Computed values

crystal; space group; case; theory; remark; result
CsCl-type TcV(111) slab; -; Tc termination above V; r²SCAN; -; vacuum work function 4.07 eV
HfAgYS4(001) slab; Imma; Hf2S4 termination above Ag, from the bulk band edges; HSE06; -; electron affinity (EA) 4.60 eV
Sm3InS6; Pnnm; (010) surface, ending in Sm over S and S, from the bulk band edges; HSE06; 4f levels left out; IP 5.34 eV
disilicon dinitride oxide (Si2N2O); Cmc2_1; H–H defect pair (H(i)–H(i)); HSE06; the host may rearrange around H_i–H_i(-2); Eb (n-type limit, EF = Ec, positive means attraction) -0.12 eV
CdHgMg2Se4(110) slab; I-42m; HgCdSe2 termination above Mg2Se2, from the bulk band edges; r2SCAN+rVV10; -; IP 6.36 eV
BaYAuS3; Cmcm; S vacancy, site 8f at 0 0.37 0.55; r2SCAN with HSE06 band edges; "further charges may be stable; By its imaginary polar vibration the perfect crystal would distort at 0 K, and these numbers are for the undistorted form"; full width at half maximum of the emission band at room temperature for electron capture at charge +2 0.55 eV
In4Ir4Sr3(211) slab; I-43m; 2 In termination above Ir; r²SCAN; -; vacuum work function 3.15 eV
palladium(II) selenide (PdSe); P4_2/m; (001) surface, half a plane of Pd termination above 2 Se; r²SCAN; -; tensile surface stress τ averaged over in-plane directions 0.0 N/m
Ag10Si4O13; P-1; Sr substitutional on Ag (Sr(Ag)), 2i site at (0.21, 0.17, 0.56), in equilibrium with the host's decomposition products; r2SCAN with HSE06 band edges; -; defect formation energy with EF halfway between the VBM and CBM 0.39 eV
hexagonal lanthana; -; Cr substitutional on La (Cr(La)); r2SCAN with HSE06 band edges; -; number of unpaired electrons (q = -3) 4
ordered Cd0.2Zn0.8Se; I-4m2; Li substitutional on Cd (Li(Cd)), at the chemical potential limit most favorable to the defect; r2SCAN with HSE06 band edges; further charges may be stable; defect formation energy with EF halfway between the VBM and CBM -0.08 eV
Ag2SnTeS2; Cmc21; (110) surface, ending in AgSnTeS over Ag, from the bulk band edges; r2SCAN+rVV10; -; IP 5.39 eV
antipolar orthorhombic zirconium dioxide; -; neutral missing O atom (V(O)), O-rich chemical potential, lattice site 8c, frac. coords. [0.0, 0.02, 0.74]; r²SCAN; -; "energy of formation with atoms fixed at their unrelaxed positions 6.37 eV; variation of the total magnetic moment 0.0 μ_B"
Sn2Ag3Ge3P6(100) slab; I-43m; half a plane of Ge termination above 2 Sn, from the bulk band edges; r²SCAN; -; IP 4.60 eV
Mg3CaSiN4; I4_1/a; C substitutional on N (C(N)), Wyckoff position 16f (0.05, 0.43, 0.7), at the chemical potential limit most favorable to the defect; r2SCAN with HSE06 band edges; -; defect formation energy with EF halfway between the VBM and CBM 1.57 eV
delafossite CuGaO2; R-3m; interstitial O, in the growth that favours it most; r2SCAN with HSE06 band edges; -; defect formation energy with EF halfway between the VBM and CBM 1.63 eV